Simulation summary

## alpha-GaN, (Mn_Ga + S_N) complex, charge 0, Cs symmetry, atom: the defect's S, with 3 Ga and 1 Mn as neighbours
r²SCAN results
Einstein frequency along the stiffest axis (all other atoms fixed): 384 cm-1
Einstein-oscillator wavenumber ν̃_E for one atom vibrating along its second-stiffest axis in an otherwise rigid lattice: 381 cm-1
lowest principal Einstein frequency of the atom with the rest of the lattice held fixed: 351 cm-1

## baddeleyite-type HfO2, (N_O + S_O) complex, charge +1, at a 3-fold site of O, C1 symmetry, atom: the defect's N, with 1 S, 3 Hf and 1 O as neighbours
r²SCAN results
Einstein frequency along the stiffest axis (all other atoms fixed): 783 cm-1
Einstein-oscillator wavenumber ν̃_E for one atom vibrating along its second-stiffest axis in an otherwise rigid lattice: 592 cm-1
lowest principal Einstein frequency of the atom with the rest of the lattice held fixed: 451 cm-1